Calculated properties

an interstitial O2 molecule in amorphous InGaZnO4 (cooled at 3 K/ps), at a site beside a void where it rests at charge 0 as a triplet O2 molecule, with O bonded to Zn at 2.43 Å, and O bonded to no metal by HSE06 (remark: a learned potential made the glass; not checked against measurements, and a related check on crystals missed; one site in one model; includes a lasting rearrangement of the glass) → effective correlation energy U 0.16 eV
interstitial C near the interface of SiO2 on 4H-SiC(1-100), 1.1 Å into the amorphous SiO2 from interface 1, bonded to 1 C + 1 O at charge +2, bonded to 1 O + 2 Si at charge -2 by HSE06 (remark: one site in one model; includes a wider rearrangement of the stack; the defect moves or rebonds away from this site; this method missed its lab check) → effective correlation energy U (charge +1) 0.29 eV, effective correlation energy U (charge -1) 0.95 eV